- O vacancy near the interface of a-HfO2 on ML WS2, 3.2 Å from interface 1 in a-HfO2, coordinated by 3 Hf: r2SCAN+rVV10 (remark: one site in one model; shallow levels aren't counted; a lower structure may be missing) stable charge state with the Fermi level at the VBM of monolayer WS2 2 e, net charge of the most stable defect state when the Fermi level is aligned with the CBM of the WS2 monolayer 1 e